First-principles data

PBEsol ΔSCF on r2SCAN geometries predicts that Sc on Hf's site next to interstitial Cu in monoclinic HfO2 (space group P21/c) (charge +2, atom: Sc with 7 O at 2.04 to 2.30 Å and 1 Cu at 2.55 Å, part of the defect) (remark: such values missed their lab check, which had only other elements) has a Sc 2p core-level binding energy shift relative to substitutional Sc on the Hf site in charge state -1 of 0.57 eV.